DFT results

ωB97M-V/SMD//B3LYP-D4 predicts that the aqueous cleavage of the B-O bond of B(OH)2-OSi(OH)3 (a cluster model of borosilicate glass) by acid hydrolysis with H3O⁺ (4 further explicit waters, etchant at 1 mol/L, associative path) (remark: this method missed its lab check; probably too high, as the hydronium must stay beside the bond) has an activation free energy at 25 °C (largest rise from the reactants or any earlier minimum) of 63.4 kJ mol⁻¹, a log10(k_Eyring/s⁻¹) per bond at 25 °C with 1 mol/L etchant of 1.7 and a base-10 logarithm of the second-order rate constant per bond in L/(mol·s) from the Eyring equation at 25 °C and infinite dilution of 1.7. HSE06 on r2SCAN geometries predicts that an O atom (bonded to 3 In and 1 Ga; 3.36 Å from the defect) at an O vacancy holding two H (charge +2; as one H on metal and a hydroxyl; the missing O was bonded to 1 In and 2 Ga; nearest metals Ga at 1.8 Å, Ga at 2.0 Å, In at 2.6 Å, In at 3.3 Å and In at 3.3 Å) in amorphous InGaO_x (In/Ga = 2/1) (remark: such values missed their lab check; a learned potential made the glass; includes a lasting rearrangement of the glass) has a C_Q(¹⁷O) of -2.16 MHz. rev-vdW-DF2 gives the reaction NH3* + O* → NH2* + OH* on Ir(111) precovered with 6.8 CN per nm² (1.03 nm² of surface per periodic cell) (remark: not checked against measurements; the layer rearranges into a higher form than its reference, and a lower one may exist; the search may have missed a lower arrangement of the layer) a reaction energy with each species adsorbed separately of 0.89 eV. LAK on r2SCAN geometries predicts that an O atom (of a hydroxyl; neighbours In at 2.05 Å (which has 6 O), In at 2.12 Å (6 O); H at 0.978 Å; 0.98 Å from the defect) at interstitial H (charge +1; as a hydroxyl; nearest metals Ga at 2.3 Å, In at 2.5 Å, Zn at 2.5 Å, In at 2.8 Å and In at 3.4 Å) in amorphous InGaZnO4 (remark: such values missed their lab check; a learned potential made the glass; includes a lasting rearrangement of the glass; the sign means little, as η is near 1) has a C_Q(¹⁷O) of -6.66 MHz and an EFG asymmetry parameter η of 1. HSE06 predicts that Y on Hf's site in a stack of amorphous HfO2 and amorphous SiO2 between TiN(001) electrodes with 1.7 more O per nm² (2.6 Å from the electrode's outer plane at interface 1 (with the amorphous HfO2), at a site bonded to 1 N + 6 O, 8.6×10¹³ per cm²) (remark: one site in one model; includes a wider rearrangement of the stack; a hybrid's energy for a metal is a doubtful reference; not checked against measurements) has a defect formation energy at the electrode's EF, with hcp Y and hcp Hf as reservoirs of -0.39 eV. r2SCAN+rVV10 gives the band of the torsion of CH3 bonded to Si (mixed with the skeletal bend at Si bonded to three C and O; 2 modes per cell) at the reacting site after the step O-H* + SiMe3(NMe2) → O-SiMe3* + HNMe2 on 4H-SiC(0001) with one Si–OH bond at every outermost Si atom (cell covering 1.0 square nanometres) (remark: not checked against measurements; an idealized termination; the product may have lower forms; less sure, as it couples to atoms that were held) an out-of-plane IR intensity per cell of 0.2 km/mol. HSE06 predicts that a Si-site vacancy close to the interface of a HfO2/SiO2 bilayer on Si(110) (site coordinated to 4 Si in the Si layer, 4.4 Å below its upper (110) interface with SiO2 (interface 1)) (remark: one site in one model; a nearby site is lower; a lower state of another sort isn't counted; this method missed its lab check) has a trap energy ET − EV for the +1/0 transition, referenced to the Si valence band of 0.02 eV, a thermodynamic transition level (+1/0), energy below the conduction band minimum of Si of 1.10 eV, a thermodynamic charge-state transition energy (+1/0) measured from the valence band top of amorphous SiO2 of 3.57 eV, an energy from the +1/0 transition level up to the amorphous SiO2 CBM of 3.90 eV, a thermodynamic charge-state transition energy (+1/0) measured from the valence band top of amorphous HfO2 of 2.89 eV and an energy from the +1/0 transition level up to the amorphous HfO2 CBM of 2.66 eV. LDA gives anatase-phase TiO2 in which 2 Y and 1 W replace Ti atoms in a cell of 16 formula units (minimum-energy configuration among those examined, symmetry P1, at zero applied stress, ideal anatase axes ordered a ≤ b) (remark: not checked against measurements) a unit cell parameter a of 3.745 Å, a unit-cell dimension b of 3.806 Å, a c lattice parameter of 9.938 Å, a V/Z of 35.42 Å3 and a maximum deviation of the cell angles from 90° of 0.2 °. HSE06 predicts that a Sc dopant on a Sn site (Sc_Sn) in tetragonal rutile tin dioxide (charge 0, spin 1/2, about Cs symmetry, nucleus: Sn with 6 O at 2.04 to 2.07 Å, 4.71 Å from the atom with the most spin) has a net spin within the atom's Voronoi cell of 0.000 electrons. r2SCAN+rVV10//rev-vdW-DF2 predicts that the dissociation of adsorbed Mo(CH2CHCH2)4 into adsorbed Mo(CH2CHCH2)3(CH2CHCH) and H on NH-precovered Mo(110) (9.1 NH per nm²) (1.75 nm² of surface per periodic cell) (remark: the same calculation in rev-vdW-DF2 missed its lab check on clean surfaces' barriers; the layer rearranges into a higher form than its reference, and a lower one may exist; the layer has a lower arrangement that the search missed; a lower path may have been missed) has an activation barrier relative to the adsorbed reactant of 0.99 eV. ωB97M-V/SMD//B3LYP-D4 gives the second transition state in the aqueous cleavage of the Si-N bond of Si(OH)2F-NHSiH3 (a cluster model of silicon nitride) by HF with HCl (3 further explicit waters, etchant at 1 mol/L, its parts already together, associative path; at this point: Si-N breaks) a bond order (Wiberg) of the Si–N linkage to the departing fragment of 0.09, a charge of the central Si in Knizia's intrinsic atomic orbital scheme of 2.04 e and an IAO charge on the leaving N of -1.02 e. RPBE on r2SCAN geometries gives Au diffusion by exchange with a vacancy in rhodium silicide (space group Pnma) (Rh sublattice, paired with V_Rh, lattice parameters b < a < c) (remark: not checked against measurements; an upper bound; activation energies built on it missed their lab check) an energy barrier for migration parallel to [010] of 2.80 eV, an upper bound on Em for in-plane migration in (001) of 2.93 eV and a maximum saddle-point energy of the dopant-moving jumps, with the lowest dopant–vacancy pair as zero of 2.35 eV.